With rMS-RPBEl, we obtain for trigonal Ba2CaScTi2O9 (P-3m1, trigonal) (remark: doubtful: the cell and its end members may not have kept one structure) a formation energy referenced to the P-3m1 phases of Ba3ScTi2O9 and Ca3ScTi2O9 of 4.399 meV/atom.